crystal & system & functional & remark & result \\
\hline
amorphous-phase InGaZnO4 & Zn atom (bonded to 4 O; 2.82 Å from the defect) at interstitial H (charge +1; as a hydroxyl; nearest metals Ga at 2.4 Å, Zn at 2.4 Å, Zn at 2.5 Å, Zn at 2.8 Å and Ga at 2.9 Å) & DFT (r2SCAN) & not checked against measurements; a learned potential made the glass; without the cell's charged background, about 0.2 eV higher per unit of positive charge; with the core hole its sign may differ & initial-state contribution to the Zn 1s binding energy shift from the average over Zn atoms in the defect-free film -0.43 eV; initial-state ΔBE(Zn 1s) vs. the same atom without the defect 0.07 eV \\
EtCOOH adsorbed on hydroxylated α-Al2O3(0001), with 15.3 bridging OH per nm² & coverage 0.73 per nm², intact & r2SCAN+rVV10 & - & shortest H···O hydrogen-bond distance in O-H···O, adsorbate as donor 1.46 Å; largest O-H bond length change upon adsorption 0.080 Å; largest C-O bond length change upon adsorption -0.043 Å \\